Simulation summary

monoclinic wolframite-type CuWO₄ [P2/c] / DFT-r2SCAN / average Cu vibrational frequency ωav 198 1/cm / average W vibrational frequency ωav 191 1/cm / average O vibrational frequency ωav 477 1/cm
ortho-II Ba₄Y₂Cu₆O₁₃, at T = 300 K / DFT-r2SCAN / ω at 50% κph accumulation 84 1/cm / ω at 90% κph accumulation 309 1/cm
La₃CdAlS₇ [P6₃] / DFT-r2SCAN / maximum longitudinal piezoelectric modulus e 1.65 C/m2 / longitudinal piezoelectric d constant maximised over direction 53.8 pC/N / highest shear-mode piezoelectric charge coefficient 56.1 pC/N / unsigned hydrostatic piezo coefficient dh 17.0 pC/N / largest longitudinal piezoelectric voltage constant 190 mV m/N / (k_t²)_max 18.5 %
TiV₃O₈ [Cc] / r2SCAN+U (remark: without LO-TO splitting) / highest phonon wavenumber at q = 0 (without LO–TO splitting) 923 1/cm
ZnBeTe₂ [P-4m2] / r2SCAN+rVV10 / mean Zn on-site force constant 100 N/m / mean Be on-site force constant 92 N/m / mean Te on-site force constant 136 N/m
Ca2BN2H [Pnma] / DFT-r2SCAN / E_hull 0.0 meV per atom / E_coh 4.92 eV per atom / density ρ 2.39 g/cm3; vs experiment: density 2.365 g/cm³ (orthorhombic, calculated from X-ray cell)
Ga4BiAs3 [P-43m] / r2SCAN+rVV10 / orientation-averaged linear CTE (100 K) 3.4 ppm/K / orientation-averaged linear CTE (200 K) 6.1 ppm/K / orientation-averaged linear CTE (300 K) 6.9 ppm/K / orientation-averaged linear CTE (400 K) 7.2 ppm/K / orientation-averaged linear CTE (500 K) 7.3 ppm/K / orientation-averaged linear CTE (700 K) 7.4 ppm/K
Zn₂Mo₃O₈ [P6₃mc] / r2SCAN+U (remark: signs depend on the cell's orientation) / e15 0.11 C/m2 / e31 0.23 C/m2 / e33 0.13 C/m2
Ba₂NbWN₅ [Cmc2₁], at T = 600 K / DFT-r2SCAN / v_median of heat carriers along the axis of largest κ 1.8 km s⁻¹ / median relaxation time τ of the heat carriers in the direction of maximum thermal conductivity 2.3 ps
TeO₃ [R-3c] / DFT-r2SCAN / Fröhlich α for holes 4.4 / Fröhlich coupling constant αe 1.4
ordered Sb₂Se₀.₇₅S₂.₂₅ [P-1] / r2SCAN+rVV10 / root-mean-square displacement of Sb along one axis at 298 K 0.129 angstrom / root-mean-square displacement of Se along one axis at 298 K 0.114 angstrom / root-mean-square displacement of S along one axis at 298 K 0.119 angstrom
Mg(HSeO3)2 [P21/c] / DFT-r2SCAN / fixed-lattice el-ph contribution to dE_g/dT at 300 K -1.25 meV/K / zero-point vibrational correction to the bandgap without lattice expansion -769 meV / explicit electron-phonon contribution to the Eg shift at 300 K (zero-point plus thermal) -988 meV